Calculated properties

compound	space group	theory	result
Sc₅CN₄	I4/m	r²SCAN	Sc 3d contribution to N(E_F) in states per eV per Sc atom 0.13; C 2p contribution to N(E_F) in states per eV per C atom 1.26; N 2p contribution to N(E_F) in states per eV per N atom 0.20
NiZr₆Se₂	P-62m	r²SCAN	Zr 4d contribution to N(E_F) in states per eV per Zr atom 0.60; Ni 3d contribution to N(E_F) in states per eV per Ni atom 0.44; Se 4p contribution to N(E_F) in states per eV per Se atom 0.043
AlPd₆W	P4/mmm	r²SCAN	W 5d contribution to N(E_F) in states per eV per W atom 1.96; Pd 4d contribution to N(E_F) in states per eV per Pd atom 0.25; Al 3p contribution to N(E_F) in states per eV per Al atom 0.45
ordered IrGe₀.₂₅Si₀.₇₅	Pm	r²SCAN	Ir 5d contribution to N(E_F) in states per eV per Ir atom 0.57; Ge 4s contribution to N(E_F) in states per eV per Ge atom 0.049; Ge 4p contribution to N(E_F) in states per eV per Ge atom 0.26; Si 3p contribution to N(E_F) in states per eV per Si atom 0.24